Compound	Case	Functional	Remark	Result
amorphous In-Ga-Zn-O (In:Ga:Zn = 2:1:1)	O atom (of those within 4 Å) whose 1s level changes most at an O vacancy (charge 0)	LAK with a full core hole on r²SCAN geometries	such values missed their lab check; a learned potential made the glass; some sites may ionize in a larger cell; some sites include a lasting rearrangement of the glass	site-averaged O K-edge XANES centroid for O coordinated by 3 In (3 sites, range 528–548 eV, broadening 1 eV, aligned to the experimental ZnO peak) 538.16 eV; O K-edge XAS centroid (528–548 eV, 1 eV broadening, calibrated to the measured ZnO peak), averaged over the 3 sites bonded to 3 In and 1 Zn 538.32 eV; site-averaged O K-edge XANES centroid for O coordinated by 4 In (3 sites, range 528–548 eV, broadening 1 eV, aligned to the experimental ZnO peak) 538.34 eV; center of gravity of the O K-edge absorption from 528 to 548 eV (mean of the 3 sites coordinated to 1 In, 1 Ga and 2 Zn, with 1 eV broadening, energy scale calibrated to the measured ZnO peak) 538.66 eV; O K-edge XANES onset energy shift with respect to the same atom in the defect-free host, 33-site average -0.35 eV; chemical shift of the O K absorption edge onset relative to the same atom with no defect (bottom of the range over 33 sites) -1.19 eV
amorphous In-Ga-Zn-O (In:Ga:Zn = 3:1:2)	random O atom, in the absence of defects	LAK with a full core hole on r²SCAN geometries	such values missed their lab check; a learned potential made the glass	normalized first moment of the O K-edge absorption spectrum over 528–548 eV (1 eV broadening, calibrated to the measured ZnO peak, 56-site average) 538.41 eV; O K-edge absorption centroid (528–548 eV, 1 eV broadening, calibrated to the measured ZnO peak, minimum over 56 sites) 538.06 eV; O K-edge absorption centroid (528–548 eV, 1 eV broadening, calibrated to the measured ZnO peak, maximum over 56 sites) 539.01 eV; 1σ spread of the O K-edge absorption centroid over 56 sites 0.22 eV; O K-edge XAS centroid (528–548 eV, 1 eV broadening, calibrated to the measured ZnO peak), averaged over the 3 sites bonded to 2 In and 1 Ga 538.32 eV; center of gravity of the O K-edge absorption from 528 to 548 eV (mean of the 4 sites coordinated to 2 In, 1 Ga and 1 Zn, with 1 eV broadening, energy scale calibrated to the measured ZnO peak) 538.48 eV